Ti₂BP (space group P6₃/mmc, hexagonal)
functional: PBEsol
formation energy from the elements: -0.9 eV/atom